Computed values

formula; space group; functional; direct absorption edge (α = 1 μm⁻¹) [eV]; calculated absorption edge offset above E_g [eV]; direct absorption edge (α = 10 μm⁻¹) [eV]; direct optical absorption coefficient α at λ = 589 nm [per μm]; ideal solar cell efficiency η (thickness L = 0.5 μm, direct absorption) [%]
K2Ge(IO3)6; R-3; r2SCAN shifted to the HSE06 gap; 4.70; 0.17; 4.84; 0.00; 0.0